At the DFT-r2SCAN level, a Ga atom (bonded to 4 O; 3.49 Å from the defect) at interstitial H (charge -1; as H on metal; nearest metals Zn at 1.7 Å, In at 1.8 Å, Zn at 2.9 Å, Ga at 3.2 Å and In at 3.4 Å) in melt-quenched amorphous InGaZnO₄ (quench rate 270 K/ps) (remark: such values missed their lab check; a learned potential made the glass; usually not the lowest form at this charge; includes a lasting rearrangement of the glass; the sign means little, as η is near 1) shows a ⁷¹Ga C_Q of 10.5 MHz and a quadrupolar asymmetry parameter η_Q of 0.97.